Crystal & Space group & Case & Theory & Remark & Result \\
\hline
the aqueous cleavage of the Ge-Ge bond of GeH(GeH3)(OH)-GeH3 (a cluster model of germanium) by NH2O⁻ & - & 3 further explicit waters, etchant at 1 mol/L, associative path & ωB97M-V/C-PCM//B3LYP-D4 & this method missed its lab check; the change with temperature is unreliable; ωB97M-V's barriers for Ge and SiGe are far above those from measured etch rates & log10 of the Eyring rate per bond in s⁻¹ (80 °C, 1 mol/L of etchant) 2.5 \\
NiSi$_{2}$ (nickel disilicide) & Fm-3m, cubic & Zn diffusing by the vacancy mechanism, on Si's site, paired with a vacancy of Si, rich limits set by the pure elements or spontaneous vacancies, ignoring other compounds & optB86b-vdW on r²SCAN geometries & the same calculation in r2SCAN missed its lab check; an upper bound; diffusion in real samples may be far faster & activation energy of diffusion with equilibrium vacancies (Ni-rich) 1.46 eV; activation energy of diffusion with equilibrium vacancies (Si-rich) 1.95 eV \\
HfSi2 & Cmcm & free-standing 0.97 nm thick (010) film, 6 atomic layers, both faces Si-terminated and cut 2.10 Å above the next Hf layer, 300 K, current along [001] & RPBE on rescaled r²SCAN geometries & not checked against measurements & ballistic conductance per width 10.0 G₀/nm; ballistic conductance per cross-sectional area 0.793 ×10¹⁵ S/m²; ratio to the bulk's ballistic conductance per area 1.85; ratio to the bulk's conductivity (at the same constant relaxation time) 1.41 \\
SiO$_{2}$(101) (α-cristobalite, 4.9 single silanols/nm²) & - & those unreacted O-H bonds that were held in place (3 per cell) around the step O-SiMe3* + Sn(NMe2)4 → O-Sn(NMe2)3* + SiMe3(NMe2) (earlier: SiMe3(NMe2) binds at O-H and loses NMe2 as HNMe2), 1.6 nm² cell & finite-field PBEsol & not checked against measurements; the product may have lower forms; each bond is taken as a local mode & summed infrared intensity of their stretches (after the step, field normal to the surface) 9 km/mol \\
Si$_{3}$Ge in the P-4m2 structure with 2.08% substitution of Si by V (7.5×10²⁰ cm⁻³) & - & ordered alloy, periodic array of neutral dopants, site beside 2 Si and 2 Ge, at the undoped r2SCAN lattice, site symmetry mm2, no spin-orbit coupling & LAK on r²SCAN geometries & not checked against measurements; another form is close in energy, and other methods may prefer it & mean energy of the minority-spin V d level in the conduction band (above the valence band edge) 1.70 eV; bottom of the minority-spin V d level in the conduction band (above the valence band edge) 1.00 eV; top of the minority-spin V d level in the conduction band (above the valence band edge) 2.67 eV; filling of the minority-spin V d level in the conduction band 0.0 %; share on V of the minority-spin V d level in the conduction band 52 % \\
amorphous In-Ga oxide (In:Ga = 1:5) & - & O atom (bonded to 2 Ga; to 3 Ga without the defect; 2.95 Å from the defect) at an O vacancy (charge 0; the missing O was bonded to 1 In and 2 Ga; nearest metals Ga at 1.4 Å, In at 1.7 Å, Ga at 2.6 Å, Ga at 3.5 Å and Ga at 3.5 Å) & r2SCAN & not checked against measurements; a learned potential made the glass; includes a lasting rearrangement of the glass; with the core hole its sign may differ & initial-state O 1s binding-energy shift (relative to its element's mean in the defect-free film) -0.67 eV; initial-state O 1s binding-energy shift (relative to the same atom without the defect) -1.06 eV \\
wurtzite gallium nitride & - & Li-S pair (Li$_\text{Ga}$–S$_\text{N}$), charge 0, spin 1/2, about Cs symmetry, nucleus: N with 4 Ga at 1.94 to 1.96 Å, 3.0 Å from the atom with the most spin, mean of 2 alike & r²SCAN on HSE06 geometries & - & quadrupole coupling eQVzz/h of ¹⁴N 0.19 MHz; net spin on the atom (in its Voronoi cell) 0.048 electrons \\
monoclinic hafnia & P2$_{1}$/c, monoclinic & N-Y pair (N$_\text{O}$–Y$_\text{Hf}$), charge -1, spin 1/2, on the O site with 4 Hf at a mean 2.20 Å, about C1 symmetry, nucleus: O with 3 Hf at 2.13 to 2.19 Å and 1 Y at 2.24 Å, 2.73 Å from the atom with the most spin & HSE06 & this charge is never the stable one & net p spin on the atom (in its PAW sphere) 0.018 electrons \\
[GeF(H$_{2}$O)$_{2}$]⁺ + F⁻ ⇌ [GeF$_{2}$(H$_{2}$O)] + H$_{2}$O in water & - & - & PBE0-D3(BJ)/SMD//B3LYP-D4 with no outer waters & the same calculation in ωB97M-V/SMD missed its lab check; the method's mean absolute error on like measurements is 10.0 log units & log10 of the binding constant at 25 °C 24.4 \\
amorphous In-Zn oxide (In:Zn = 1:5) & - & O atom (neighbours Zn at 1.89 Å (which has 4 O), Zn at 1.91 Å (4 O), Zn at 1.93 Å (4 O)), defect-free, quenched sample 1, 1 eV broadening, energy scale calibrated to ZnO's measured peak & r²SCAN with a full core hole & not checked against measurements; a learned potential made the glass & peak cross-section of the O K-edge absorption (1st of 2 peaks) 0.98 Mb; peak cross-section of the O K-edge absorption (2nd of 2 peaks) 0.58 Mb \\
thermal ALD of ZrSi2 on Si-terminated ZrSi2(021) (axes c < a < b) from ZrF4, then Si2H6 & - & doses: 10 Pa for 2 s then 100 Pa for 10 s, with 5 s purges & a mean-field microkinetic model on rev-vdW-DF2 (worse than guessing on published processes) & this model missed its lab check; some by-products' volatility is assumed; self-limited growth & net Si growth per cycle (400 °C) 3.4 atoms/nm²; net Zr growth per cycle (400 °C) 1.7 atoms/nm² \\
NbSi$_{2}$ (niobium disilicide) & P6$_{2}$22, hexagonal & freestanding (10-11) thin film (t = 0.78 nm), 20 atomic layers, both faces Si-terminated and cut 0.67 Å above the next Si layer, 300 K, current along [1-210] & RPBE on rescaled r²SCAN geometries & not checked against measurements; partly reconstructed from the ideal cut & ballistic conductance per width 1.69 G₀/nm; ballistic conductance per cross-sectional area 0.166 ×10¹⁵ S/m²; ratio to the bulk's ballistic conductance per area 0.470; ratio to the bulk's conductivity (at the same constant relaxation time) 0.302 \\